First-principles data

CaY₂Rh₂ in No. 127 / r2SCAN meta-GGA / interband ε2 (3 eV) 13 / interband ε2 (5 eV) 5.8
Sc₆RhAu₅ in No. 65 / r2SCAN meta-GGA / colour CIELAB (L*) 64 / colour CIELAB (a*) 19 / colour CIELAB (b*) 8 / colour CIELAB (C*) 20
CdRuCl₆ in No. 12 / r²SCAN+rVV10 / electron density of states mass 10 m_e / effective density of conduction states at 300 K 8.5e+20 per cm³ / distance to the next conduction band of its spin 0.00 eV / hole mass 9.2 m_e / hole density of states mass 9.8 m_e / effective density of valence states at 300 K 7.7e+20 per cm³
PdRuBr₆ in No. 12 / r²SCAN+rVV10 shifted to the HSE06 gap / refractive index at 589 nm (at 35° from b) 2.85 / refractive index at 589 nm (at 51° from a) 3.11 / refractive index at 589 nm (at 28° from c) 3.44
Ta₄CoGe in No. 124 / r2SCAN meta-GGA / field gradient Vzz (Ta) 13.4 ×10²¹ V/m² / field gradient's asymmetry (Ta) 0.51 / quadrupole coupling size (Ta) 1025 MHz / highest NQR line (Ta) 214 MHz / field gradient Vzz (Co) 4.99 ×10²¹ V/m² / field gradient's asymmetry (Co) 0.00
Nb₄MoRu in No. 123 / r2SCAN meta-GGA / nearest neighbours (Nb–Ru) 2.76 Å / nearest neighbours (Nb–Mo) 2.77 Å
C₆H₁₃N₃O₁₁P₂Zn₂ in No. 2 / r²SCAN+rVV10 shifted to the HSE06 gap / refractive index at long wavelengths 1.62 / electronic permittivity 2.62 / refractive index at 589 nm 1.63 / birefringence at long wavelengths 0.084 / birefringence at 589 nm 0.090 / Abbe number 54
RuSeS in No. 198 / r²SCAN shifted to the HSE06 gap / refractive index at long wavelengths 3.68 / electronic permittivity 13.5 / refractive index at 589 nm 4.22 / onset of direct absorption at 1 per μm 2.21 eV / calculated onset above band gap 0.78 eV / onset of direct absorption at 10 per μm 2.71 eV
Rb₂CN₂ in No. 12 / r²SCAN+SOC / valence spin splitting 0.00 meV / valence spin splitting coefficient α 0.00 eV Å / conduction spin splitting 0.00 meV / conduction spin splitting coefficient α 0.00 eV Å
LaSmNBr₃ in No. 12 / r²SCAN+rVV10 / electrons per atom (filled shells, La 5d) 1.5 / band centre from the valence band top (filled shells, La 5d) -2.28 eV / electrons per atom (filled shells, La 4f) 0.2 / band centre from the valence band top (filled shells, La 4f) -1.27 eV / electrons per atom (filled shells, Sm 5d) 1.7 / band centre from the valence band top (filled shells, Sm 5d) -2.27 eV
Ca₂Bi₂O₂Se₃ in No. 12 / r2SCAN meta-GGA / hole mass (at 14° from the normal to the bc plane) 0.19 m_e / hole mass (along b) 0.46 m_e / hole mass (at 14° from c) 1.3 m_e
La4Sb2TeS in Imma / r²SCAN+rVV10 / interband ε2 (0.5 eV) 13 / interband ε2 (0.75 eV) 4.4 / interband ε2 (1 eV) 1.9 / interband ε2 (1.25 eV) 1.1 / interband ε2 (1.5 eV) 1.5 / interband ε2 (2 eV) 5.4